Computed values

bare cubic TaN(100), distorted versus amorphous HfO2 with 6.7 OH per nm², initial uptake of tetrakis(dimethylamido)hafnium with no inhibitor, under 10 Pa of precursor | transition-state theory on r²SCAN+rVV10 (no better than guessing on published processes) (remark: this method missed its lab check on sticking probabilities; first steps on ideal surfaces, not a film's selectivity; one patch of a glass that a learned potential made; this approach missed its lab check on selectivity; uptake on TaN(100) may be too high) | base-10 logarithm of the TaN(100)-to-HfO2 uptake rate ratio at 150 °C 0.0 | base-10 logarithm of the TaN(100)-to-HfO2 uptake rate ratio at 250 °C 0.0 | base-10 logarithm of the TaN(100)-to-HfO2 uptake rate ratio at 350 °C 0.0